Simulation summary

| Formula | Space group | Case | Functional | Remark | N(E) within ~0.2 eV of E_F [states/eV per atom] |
|---|---|---|---|---|---|
| Nb8Ni | I4/mmm | (100) surface, 4.8 Å film | DFT (PBEsol) | doubtful | 1.327 |